crystal  space group  method  wavenumber of the lowest-lying optical phonon at the Brillouin zone centre (negative if imaginary) [cm-1]
CuAu-ordered Ga2AsP  P-4m2  PBE  88.68